According to RPBE//r²SCAN+rVV10, the reaction Pb(NMe2)* + F* + HNMe2(g) → Pb(NMe2)2* + HF(g) at a top Pb atom (originally bonded to 7 F) on (111) face of β-PbF2 (1.35 nm² slab cell) (remark: not checked against measurements; may include a rearrangement of the surface) has a ΔE_rxn for the ligand-uptake step of 2.07 eV.
According to r²SCAN-D4//ωB97X-D3(BJ), the gas-phase dissociation Ni(CO)2(NCMe) → Ni(CO)(NCMe) + CO (NCMe: acetonitrile) (remark: not checked against measurements) has a bond dissociation energy at 0 K of 1.65 eV.
According to r²SCAN+rVV10, OH adsorbed on α-cristobalite SiO2(101) with 4.9 OCH3 per nm² (coverage 0.61 per nm², intact) (remark: at best metastable, as a reacted form is lower in r2SCAN+rVV10) has a surface deformation energy of 1.54 eV, a deformation energy of the adsorbate of 0.00 eV, an interaction energy of the deformed adsorbate and surface of -1.85 eV, a nonlocal dispersion contribution to the adsorption energy of -0.13 eV, a ΔZPE_ads of 0.15 eV and a highest-frequency harmonic mode of the adsorbate of 3764 cm^-1.
At the r²SCAN with HSE06 band edges level, Ca on Al's site in InAlP2 (space group P-4m2) (with the pure elements as reservoirs) (remark: not converged with the cell's size; not checked against measurements) shows a formation energy with the Fermi level at midgap of 0.30 eV and a defect charge state q (EF at midgap) of -1 e.
According to r2SCAN meta-GGA, an In atom (bonded to 5 O; 2.91 Å from the defect) at interstitial H (charge -1; as a hydroxyl; nearest metals Zn at 2.4 Å, In at 2.6 Å, Ga at 2.6 Å, In at 2.7 Å and In at 2.9 Å) in amorphous mixed oxide of indium, gallium and zinc in the atomic proportions 3:1:1 (remark: not checked against measurements; a learned potential made the glass; metals trap two of the electrons, and in HSE06 such forms are almost never as stable as charge +1; includes a lasting rearrangement of the glass; without the cell's charged background, about 0.2 eV higher per unit of positive charge; with the core hole its sign may differ) has an initial-state In 1s core-level shift (CLS) from the mean In binding energy in the defect-free film of 0.47 eV and an initial-state In 1s core-level shift (CLS) from the same atom's binding energy in the pristine structure of 0.26 eV.
According to r²SCAN molecular dynamics, the recoil ejection of O from the surface of rearranged form of fluorinated wurtzite ZnO(10-10), with F (T = 0 K, cell area A = 1.34 nm², outward recoil ⊥ surface, O bound to 3 substrate Zn atoms, height −1.73 Å relative to the topmost atom) (remark: not checked against measurements) has an outward E_kin of O after escape (estimate for 7.284 eV recoil) of 0.17 eV and an outward E_kin of O after escape (estimate for 9.672 eV recoil) of 2.74 eV.
At the harmonic transition-state theory on RPBE//rev-vdW-DF2 level, the reaction Ir(C2H4)2(Cp)* → Ir(C2H4)(Cp)* + C2H4* on Ir(111) precovered with 5.6 CO per nm² (slab cell with a surface area of 1.61 nm²) (remark: DFT didn't follow the whole path; may be too fast, as any rise to the separated fragments isn't counted) shows a decadic logarithm of the reactive sticking coefficient at 300 °C in the absence of blocking by the layer of -36.9.
At the r²SCAN on r²SCAN+rVV10 geometries level, 2H-WSe2 (P63/mmc) substitutionally doped with technetium to 6.7×10²⁰ cm⁻³ (4.17% of the tungsten sites) (bulk layered host, neutral dopants in periodic supercell geometry, lattice held at undoped r2SCAN+rVV10 values, site sym. mm2, w/o SOC) (remark: not checked against measurements; another form is close in energy, and other methods may prefer it) shows a mag. moment/dopant of 0.99 μB, a site-projected magnetic moment of Tc of 0.49 μB and a moment carried by the atoms neighbouring technetium of 0.07 μB.
At the r2SCAN meta-GGA level, a substitutional technetium atom (Tc_Ge) in Ge (germanium) (spin state with total moment 1 μB for defect charge 0 and 0 μB for defect charge -1) (remark: one charge would lose its carrier to a band; such values missed their lab check) shows a ΔE_rel at q = 0, initial geometry q = -1 of 0.05 eV, a Huang–Rhys factor in charge state 0, starting from the geometry of charge state -1 of 2.3, an effective vibrational energy ħΩ of the charge 0 state along the 0/-1 configuration coordinate of 20 meV, a ΔE_rel at q = -1, initial geometry q = 0 of 0.05 eV, a Huang–Rhys factor in charge state -1, starting from the geometry of charge state 0 of 2.4 and an effective vibrational energy ħΩ of the charge -1 state along the 0/-1 configuration coordinate of 21 meV.
At the harmonic transition-state theory on rev-vdW-DF2 level, the surface reaction Rh(CH2CHCH2)3(ads) → Rh(CH2CHCH2)2(ads) + CH2CHCH2(ads) on NH-covered Rh(111) (3.8 NH per nm²) (slab cell with a surface area of 1.57 nm²) (remark: this method missed its lab check on clean surfaces' barriers; only an estimate, as no saddle converged; may be too fast, as any rise to the separated fragments isn't counted) shows a log10 of the forward rate constant in s⁻¹ at 200 °C of 6.8, a log10 of the forward rate constant in s⁻¹ at 300 °C of 7.9 and a log10 of the forward rate constant in s⁻¹ at 400 °C of 8.7.
At the rev-vdW-DF2 level, the band of the S-H stretch of hydrogen-bonded SH2 bonded to Zn (the higher in wavenumber of 2 such; one mode per cell) at the reacting site before the step S-H* + HfCl4 → S-HfCl3* + HCl on cubic (zinc-blende) ZnS(110) with H2S adsorbed two-thirds molecularly and one-third dissociatively as SH and H, at one molecule per surface Zn site (1.2 nm² per periodic cell) shows an average bond length for the stretching mode of 1.390 Å.
According to RPBE on rescaled r²SCAN geometries, an unsupported (100) film with a thickness of 1.08 nm, made of PtAl2 (platinum dialuminide) (space group Fm-3m, no. 225) (7 atomic planes, both outermost planes Al, [011] transport at 300 K) (remark: not checked against measurements) has a G_ball/W of 9.79 G₀/nm, a ballistic conductance per unit area of 0.692 ×10¹⁵ S/m², a (G_bal/A)/(G_bal/A)_bulk of 0.800 and a conductivity normalised by its bulk value at the same constant τ of 0.662.
According to HSE06 hybrid DFT, Sc on Hf's site next to Sc on Hf's site in HfO2 (space group Pca21) (in its lowest form at each charge) (remark: not checked against measurements) has a lowest principal value of the force dipole tensor at defect charge q = 0 (positive when it dilates the crystal) of -1.7 eV, a second-largest principal component of the elastic dipole tensor for charge state 0 (positive if the defect expands the lattice) of 6.8 eV and a P1 in the 0 charge state (elastic dipole principal values ordered P1 ≥ P2 ≥ P3, positive for dilatation of the crystal) of 10.6 eV.
At the HISS + one-dimensional multiphonon theory with HSE06 coupling level, a technetium-on-titanium substitution (Tc_Ti) in tetragonal strontium titanate (spin state with total moment 2 μB for defect charge +1 and 3 μB for defect charge 0) (remark: depends on the cell's size; may include a distortion of the host itself; from an extrapolated curve; such values missed their lab check badly, and real capture can be far faster) shows a σp(T = 300 K) for direct multiphonon capture of a hole at a defect of charge 0 of 4.3e-17 cm².
At the HSE06 hybrid DFT level, Na on Zn's site in Zn2SnO4 (space group P4122) (on the 4a site with 6 O neighbours at a mean 2.12 Å) (remark: a lower state may be missing; a further charge may be stable; not checked against measurements) shows a lowest stable defect charge state of -1 e.
According to PBEsol on rescaled r²SCAN geometries, the bound He–vacancy pair, with the vacancy on the Ru site, in RuO2 (ruthenium dioxide) (space group P42/mnm, no. 136) (He adjacent to 6 O, incl. Ru vacancy formation, μ_He from He(g), μ_Ru from pure Ru) (remark: not checked against measurements; run without spin, though r2SCAN would give the crystal moments) has an energy of solution ΔE_sol (ZPE not included) of 3.67 eV and an E_sol incl. r2SCAN ZPE of 3.75 eV.
At the ωB97X-V level, the abstraction transition state of CoH(PF3)4(g) + Cl(g) → Co(PF3)4(g) + HCl(g) (doublet-state reaction) shows a breaking Co–H bond length of 1.56 Å, a Mayer bond order of the breaking Co–H bond of 0.50, a r(Cl–H) for the bond being formed of 1.69 Å and a Mayer bond index for the forming Cl-H bond of 0.36.
According to HISS, La-on-Al substitutional defect near the amorphous Al2O3/amorphous InGaZnO4 heterointerface (0.7 Å deep in the a-InGaZnO4 layer measured from interface 2, bonded to 4 O) (remark: one site in one model; shallow levels aren't counted; includes a wider rearrangement of the stack) has a stable charge q between the valence and conduction band edges of a-InGaZnO4 of 0.00 e.
According to r²SCAN ΔSCF on r²SCAN+rVV10 geometries, an O atom (in O2; bonded to O, and to Ga of the surface; accepting an H bond from O; one of 2 alike) of reacted H2O2 (split into O2 (on Ga) and 2 × H (on O)) on bare β-Ga2O3(010) (coverage 0.73 per nm²) (remark: not checked against measurements; the surface is metastable, as it has a lower form; other products may be lower) has an initial-state contribution to the O 1s core-level shift relative to O bonded to H and O in gaseous H2O2 of -0.25 eV.
At the DFT (PBEsol) level, rocksalt CaO with 1 Ca replaced by Ba in a supercell of 16 formula units (stress-free, space group Im-3m, pseudocubic axes a ≤ b ≤ c) (remark: the same calculation in PBEsol on the r2SCAN+rVV10 structure missed its lab check) shows a high-frequency dielectric constant along a of 3.91, a high-frequency dielectric constant along b of 3.91 and an optical dielectric constant along the c axis of 3.91.
According to HSE06 on r²SCAN geometries, a Zn atom (with a share of the trapped electrons; neighbours O at 1.90, 1.94 and 2.04 Å; nearest metal In at 2.53 Å; 2.26 Å from the defect) at interstitial H (charge -1; as a hydroxyl; nearest metals Zn at 2.3 Å, Zn at 2.4 Å, Zn at 2.5 Å, In at 2.5 Å and Zn at 2.8 Å) in amorphous mixed oxide of indium, gallium and zinc in the atomic proportions 5:1:6 (remark: such values missed their lab check; a learned potential made the glass; it may ionize in a larger cell; metals trap two of the electrons, and in HSE06 such forms are almost never as stable as charge +1) has a zinc-67 quadrupolar coupling C_Q of 17.2 MHz and a quadrupolar asymmetry of 0.45.
According to harmonic transition-state theory on rev-vdW-DF2, the reaction CH2CCHNCH* → CH2CCHN* + CH* on Al/Cu-terminated θ-CuAl2(101) (remark: this method missed its lab check on barriers; the surface itself rearranges) has a log10 of the forward rate constant in s⁻¹ at 200 °C of 1.1, a log10 of the forward rate constant in s⁻¹ at 300 °C of 3.3, a log10 of the forward rate constant in s⁻¹ at 400 °C of 4.8 and a log10 of the reverse rate constant in s⁻¹ at 300 °C, per site at unit coverages of 0.2.
At the RPBE level, In3/Pt(111) (minimum-energy configuration found, non-reacted with the surface) (remark: the same calculation in r2SCAN+rVV10 missed its lab check) shows a binding energy per atom relative to isolated adatoms (positive = bound) of -0.11 eV, a detachment energy of one atom to an isolated adatom of -0.18 eV and a per-atom atomization energy of the supported cluster, to free atoms and the bare surface of 3.15 eV.
At the r2SCAN meta-GGA level, an In atom (bonded to 5 O; 3.43 Å from the defect) at two interstitial H from a split H2 (charge 0; as one H on metal and a hydroxyl; the metals nearest to either H are In at 1.9 Å, In at 2.4 Å, Ga at 2.4 Å, In at 2.5 Å and In at 2.9 Å) in a-In-Ga-O (cation ratio In:Ga = 3:1) (remark: not checked against measurements; a learned potential made the glass; with the core hole its sign may differ) shows an initial-state In 1s core-level shift (CLS) from the mean In binding energy in the defect-free film of 0.63 eV and an initial-state In 1s core-level shift (CLS) from the same atom's binding energy in the pristine structure of 0.09 eV.
At the r²SCAN with semicore states level, an O atom (bonded to 4 In at 2.14 to 2.29 Å) in a-In-Ga-O (cation ratio In:Ga = 2:1) (pristine, quenched model 6) (remark: such values missed their lab check; a learned potential made the glass) shows a ¹⁷O quadrupole coupling constant (C_Q) of -3.09 MHz.
According to r²SCAN + one-dimensional multiphonon theory with HSE06 coupling, a boron-on-carbon substitution (B_C) in 3C-silicon carbide (space group F-43m, no. 216) (spin state with total moment 1 μB for defect charge 0 and 0 μB for defect charge -1) (remark: other routes probably dominate; such values missed their lab check badly, and real capture can be far faster) has a direct multiphonon-emission cross section for conduction-band electron capture at 300 K, q = 0 of 4.9e-21 cm².
At the ωB97X-D3(BJ) level, the gas-phase oxidative addition Cu(hfac) + CH3OH → CuH(CH3O)(hfac) (hfac: hexafluoroacetylacetonate) shows a Cu partial charge in the first reactant (Hirshfeld scheme) of 0.47 e, a separation between the O and H atoms of the second reactant's reacting bond of 0.96 Å, a Mayer bond order of the reacting O-H bond in the second reactant of 0.98 and a q(O) (Hirshfeld, second reactant) of -0.26 e.
At the ωB97M-V/SMD//B3LYP-D4 level, the first saddle point on the reaction path for Ge–O bond rupture by H3PO4 in water-solvated Ge(OH)3-OGe(OH)3 (cluster model for GeO2) (2 further explicit waters, etchant at 1 mol/L, associative path; at this point: Ge-O forms) shows a Ge–O(leaving group) Wiberg bond index of 0.69, an IAO net charge q(Ge) of the central atom of 1.77 e, a net atomic charge of the leaving O from IAO population analysis of -0.91 e and a Wiberg bond order of the Ge–O bond being formed of 0.13.
According to HSE06-D3(BJ)//r²SCAN+rVV10, the reaction Al(CH3)3(g) → Al(CH3)2* + CH3* (dissociative adsorption) at two atoms of one trimer (bare As and bare As) on clean InAs(111)B-2×2 (1.92 nm² cell) (remark: r2SCAN+rVV10 missed its lab check on barriers; other bonds change too) has an activation energy for the back reaction of 0.10 eV.
At the ωB97M-V/SMD//B3LYP-D4 level, the cleavage of the Ge–O bond by aqueous HF2⁻ in the Ge(OGeH3)(OH)2-OGeH3 cluster model of GeO2 (3 added explicit waters, c(etchant) = 1 mol/L, along the associative path) (remark: this method missed its lab check) shows a relative Gibbs energy of the pre-reactive complex (25 °C, separated reactants as zero) of 21.6 kJ mol⁻¹, a Gibbs free energy of the first transition state (Ge-F bond formation) relative to the separated reactants at 25 °C of 29.9 kJ mol⁻¹, a Gibbs free energy at 25 °C of adduct intermediate Int1 referenced to the infinitely separated reactants of 9.2 kJ mol⁻¹, a ΔG of TS2 vs. separated reactants (H transfer, 25 °C) of 26.6 kJ mol⁻¹, a Gibbs energy ΔG of the 2nd intermediate (addition complex) relative to the infinitely separated reactants at 25 °C of 13.2 kJ mol⁻¹ and a Gibbs free energy change from the isolated reactants to transition state 3 (germanium–oxygen bond scission) at 25 °C of 29.8 kJ mol⁻¹.
According to optB86b-vdW on r²SCAN geometries, Sb migration by the vacancy mechanism in RuTi (space group Pm-3m) (on Ru's site, paired with a vacancy of Ru) (remark: not checked against measurements; a structure wasn't relaxed in its final electronic state) has a solute–vacancy binding enthalpy at 0 K (positive when the pair is bound) of 0.25 eV.
According to r²SCAN with a full core hole, an O atom (neighbours Ga at 1.79 Å (which has 4 O), Ga at 1.85 Å (4 O), In at 2.08 Å (6 O)) in amorphous InGaZnO4 of low density (4.75 g/cm³) (defect-free, quenched sample 7, 1 eV broadening, energy scale calibrated to ZnO's measured peak) (remark: not checked against measurements; a learned potential made the glass) has an O K-edge absorption intensity at the top of peak 1 of 3 (as a cross section) of 0.98 Mb, an O K-edge XAS peak cross-section (peak 2 of 3) of 0.96 Mb and an O K-edge NEXAFS cross section at the 3rd of 3 maxima of 0.50 Mb.